Simulation summary

PBE gives the (110) surface of clausthalite (lead selenide) (13.1 Å thick film) an electron affinity of 3.72 eV. In the lab, PbSe (Fm-3m) shows an electron affinity of 4.2 eV. PBEsol predicts that the (11-20) surface of ZnMgTe2 (R3m) (4.4 Å thick film) has an electron affinity of 3.06 eV. PBE gives the (100) surface of IrSbS (Pmn21) (7.7 Å thick film) an electron affinity of 4.93 eV. HSE06@PBE gives a sheet of Bi2Sb2S3Te3 (Cm) (2 layers) an electron affinity of 4.45 eV. PBEsol gives the (100) surface of Zn3SSe2 (Cmc21) (5.9 Å thick film) an electron affinity of 3.60 eV. r²SCAN+rVV10 predicts that a sheet of SbInSe2Te (remark: doubtful) has an electron affinity of 4.01 eV. PBE0@PBE gives the (11-20) surface of sodium bismuth fluoride (NaBiF4) (R-3m) (8.2 Å thick film) an electron affinity of 1.65 eV. LDA gives the (11-20) surface of InScO3 (R3c) (8.0 Å thick film) an electron affinity of 4.45 eV. PBEsol predicts that the (001) surface of PdSeS (P21/c) (5.8 Å thick film) has an electron affinity of 4.67 eV. RPBE predicts that the (110) surface of zincblende copper(I) bromide (15.8 Å thick film) has an electron affinity of 3.74 eV. PBEsol+D3(BJ) predicts that the (100) surface of PbMgO2 (P4/nmm) (9.6 Å thick film) has an electron affinity of 3.37 eV. PBE gives the (10-10) surface of α-quartz silica (P3121) (10.0 Å thick film) an electron affinity of 3.95 eV. Experimentally, SiO2 (amorphous) has an electron affinity of 0.9 eV (298 K). r²SCAN+D3(BJ) predicts that a two-dimensional crystal of Sb4SSe2Te3 (Cm) (N = 3 layers) (remark: doubtful) has an electron affinity of 4.81 eV. LDA gives the (11-20) surface of CdZnS2 (R3m) (7.9 Å film) an electron affinity of 4.18 eV. PBE predicts that the (010) surface of InSc3N4 (C2/m) (6.5 Å thick film) has an electron affinity of 3.18 eV. PW91 gives the (010) surface of In3PAsSb (Imm2) (8.7 Å film) an electron affinity of 4.03 eV.